The vacancy-mediated jump of one W solute atom into an adjacent vacant Rh site in cubic Rh in Fm3̄m, cubic (2.69 Å hop along (0, 0.5, 0.5) in fractional coordinates) was studied in PBEsol + a wind-force scattering model (remark: the same calculation in r2SCAN missed its lab check; its sign is often wrong in transition metals), where its electron-wind coefficient K, the wind's effective charge times the resistivity (negative if pushed along the electron flow) (current along the jump) equals 127 μΩ cm. hexafluorobutadiene adsorbed on 4H-SiC(0001), with one OH on each top Si atom (molecular adsorption, coverage 1.02 nm⁻²) was studied in rev-vdW-DF2//r2SCAN+rVV10 (remark: not checked against measurements; an idealized termination), where its adsorption energy (negative if bound) equals -0.35 eV. An O atom (bonded to 1 H at 0.98 Å, 2 Al at 1.86 to 1.97 Å and 1 Zr at 2.69 Å; bonded to the added H; 1.2 Å into the amorphous Al2O3 from the interface) at interstitial H (charge +1; 1.5 Å into the amorphous Al2O3 from the interface) in a stack of orthorhombic Hf0.5Zr0.5O2(100) on amorphous Al2O3 was studied in PBEsol ΔSCF on HSE06 geometries (remark: atoms' shifts narrowly missed their lab check; one small model of the interface; the alloy is an ordered stand-in), where its core-level O 1s binding-energy shift (relative to the same atom without the defect) equals 2.47 eV, its initial-state part of the O 1s shift (relative to the same atom without the defect) equals 1.87 eV and its final-state (screening) part of the O 1s shift (relative to the same atom without the defect) equals 0.60 eV. An O atom (bonded to 1 In, 1 Ga and 2 Zn; 2.82 Å from the defect) at interstitial H (charge -1; as a hydroxyl; nearest metals Zn at 2.5 Å, Zn at 2.6 Å, Ga at 2.7 Å, In at 2.8 Å and Ga at 3.0 Å) in amorphous In-Ga-Zn oxide (In:Ga:Zn = 2:1:1) was studied in r2SCAN meta-GGA (remark: not checked against measurements; a learned potential made the glass; the structure isn't a minimum in HSE06; metals trap two of the electrons, and in HSE06 such forms are almost never as stable as charge +1; includes a lasting rearrangement of the glass; without the cell's charged background, about 0.2 eV higher per unit of positive charge; with the core hole its sign may differ), where its initial-state O 1s binding-energy shift (relative to its element's mean in the defect-free film) equals 0.23 eV and its initial-state O 1s binding-energy shift (relative to the same atom without the defect) equals -0.01 eV. gaseous MoH(CO)2 (name: dicarbonylhydridomolybdenum) was studied in B2GP-PLYP-D3(BJ)//ωB97X-D3(BJ) (remark: not checked against measurements; a ground state's spin is unsure), where its adiabatic ionization energy equals 7.63 eV, its adiabatic electron affinity equals 1.66 eV and its anion vertical detachment energy equals 2.86 eV. Ta substituting for B in zinc blende BP in F4̄3m, cubic (neutral defect with 2 unpaired electrons) was studied in PBEsol (partly with r2SCAN force constants) + T-matrix (remark: not checked against measurements; leaves out scattering by the defect's spin or reorientation; from a small supercell, whose images affect the defect strongly), where its resonant phonon-scattering frequency equals 2.3 THz. Within a mean-field microkinetic model on rev-vdW-DF2 (worse than guessing on published processes), thermal ALD of RuSi on Ru/Si-terminated CsCl-type RuSi(110) from Ru(EtCp)2, then Si2H6 (doses: 10 Pa for 2 s then 100 Pa for 10 s, with 5 s purges) (remark: this model missed its lab check; growth from the precursor alone may be false; the model has no sink for the precursor's carbon, so any that stays limits growth; no growth of RuSi, with solid SiC favoured; that may be false, as this functional puts deposition too far uphill) is found to have a net Ru growth per cycle (100 °C) of 0.00 atoms/nm², a net Si growth per cycle (100 °C) of 0.00 atoms/nm², a net Ru growth per cycle (200 °C) of 0.00 atoms/nm², a net Si growth per cycle (200 °C) of 0.00 atoms/nm², a net Ru growth per cycle (300 °C) of 0.00 atoms/nm² and a net Si growth per cycle (300 °C) of 0.00 atoms/nm². hydroxylated α-Al2O3(0001), with 15.3 bridging OH per nm², after replacing 0.7 OH per nm² by Cl (1.37 nm² cell) was studied in rev-vdW-DF2//r2SCAN+rVV10, where its shift of the vacuum level from the unmodified surface (against the potential deep in the slab) equals 0.55 eV.